Calculations on fluorine-site oxygen (OF) in orthorhombic PtF4 (space group Fdd2, No. 43) (16b position, fractional coordinates 0.12, 0.09, 0.26, optimal growth conditions for forming the defect) with r2SCAN with HSE06 band edges yield a midgap formation energy of 0.86 eV.
Calculations on silicon-site ruthenium (RuSi) in zinc-blende GeSi (under the most favorable growth conditions for the defect) with r2SCAN with HSE06 band edges (remark: further charges may be stable) yield a midgap formation energy of 2.97 eV.
With r2SCAN with HSE06 band edges, we obtain for Er on Hg's site in Cu2HgSnSeS3 (space group Cm) (in the growth that favours it most) a midgap formation energy of 0.97 eV.
Calculations on O on As's site in AgAl3As2Te2 (space group P-4m2) (in the growth that favours it most) with r2SCAN+rVV10 with HSE06 band edges yield a midgap formation energy of 2.83 eV.
Calculations on S vacancy in cubic ZnIn2S4 (space group Fd-3m) (in the growth that favours it most) with r2SCAN with HSE06 band edges (remark: further charges may be stable) yield a midgap formation energy of 0.58 eV.
Calculations on tellurium-site selenium (SeTe) in tetragonal BaTe3 (space group P-421m, No. 113) (Wyck. 4e, frac. coords 0.2 0.7 0.5, defect's lowest-energy growth limit) with r2SCAN+rVV10 with HSE06 band edges yield a midgap formation energy of 0.16 eV.
Calculations on calcium-site vanadium in orthorhombic Ca2Ge (growth environment most conducive to this defect, lattice site 4c (0.15, 0.25, 0.58)) with r2SCAN with HSE06 band edges yield a midgap formation energy of 1.27 eV.
With r2SCAN with HSE06 band edges, we obtain for oxygen-site nitrogen (NO) in monoclinic MgZn2(AsO4)2 (space group P21/c, No. 14) (Wyck. 4e, frac. coords 0.21 0.57 0.14, defect's lowest-energy growth limit) (remark: further charges may be stable) a midgap formation energy of 3.71 eV.